First-principles data

alpha-quartz SiO<sub>2</sub>, N<sub>O</sub>-F<sub>i</sub> pair, charge 0, atom: F with 1 N at 1.45 Å, part of the defect by PBEsol ΔSCF on r2SCAN geometries (remark: such values missed their lab check, which had only other elements) -> ΔE<sub>B</sub>(F 1s) relative to F_O (q = +1) -3.76 eV
hydroxylated α-Al<sub>2</sub>O<sub>3</sub>(0001) (15.3 bridging OH/nm²), F atom (bonded to C; accepting an H bond from O; one of 2 alike) of intact adsorbed CF2, adsorption density 0.73 nm⁻² by r2SCAN ΔSCF on r2SCAN+rVV10 geometries (remark: not checked against measurements) -> ΔE<sub>B</sub>(F 1s) relative to C-bonded F in CF<sub>2</sub> gas -4.87 eV, initial-state component of the F 1s binding energy shift with respect to F bound to C in gaseous CF<sub>2</sub> -3.11 eV, screening contribution to the F 1s binding energy shift with respect to F bound to C in gaseous CF<sub>2</sub> -1.76 eV
bare monoclinic HfO2(-111), F atom (in F5W; bonded to W; F-W 1.84 Å) of reacted WF6 (split into F5W (on Hf and O) and F (on Hf)), coverage 0.76 per nm² by PBEsol ΔSCF on r2SCAN+rVV10 geometries (remark: not checked against measurements; other products may be lower) -> ΔE<sub>B</sub>(F 1s) relative to W-bonded F in WF<sub>6</sub> gas -3.28 eV